With DFT (r2SCAN), we obtain for interstitial H paired with Mo substituting for Ru in Ru (ruthenium) (P6₃/mmc) (96-site supercell, pair separation 1.99 Å, 4 common host neighbors, H coordinated by 5 Ru) a minimum H-Ru distance of 1.90 Å.